[PBEsol] monoclinic (P21/c) HfO2 with Ti on 12.5% of the cation sites, clamped to the polar phase's (111) plane at -2% biaxial strain, in its own lowest orientation, one quasi-random Hf28Ti4O64 cell (remark: not checked against measurements; the monoclinic phase is strongly distorted): mean static permittivity (at fixed strain) = 25.0, static permittivity normal to the film (at fixed strain, with its long axis at about 55° to the film's normal, its twofold axis at about 55° to the film's normal and the normal within its acute angle) = 24.1, mean optical permittivity = 5.21, lowest principal static permittivity (at fixed strain) = 16.3, middle principal static permittivity (at fixed strain) = 23.9, highest principal static permittivity (at fixed strain) = 34.9
[r2SCAN] amorphous InGaZnO4 cooled from the melt at 3 K/ps, O atom (bonded to 1 In, 1 Ga and 2 Zn; 3.31 Å from the defect) at an O vacancy (charge 0; the missing O was bonded to 1 In, 1 Ga and 1 Zn; nearest metals Ga at 1.5 Å, Zn at 1.8 Å, In at 1.8 Å, In at 3.4 Å and Zn at 3.4 Å) (remark: such values missed their lab check; a learned potential made the glass): quadrupole coupling C_Q of ¹⁷O = 2.81 MHz, field-gradient asymmetry η = 0.25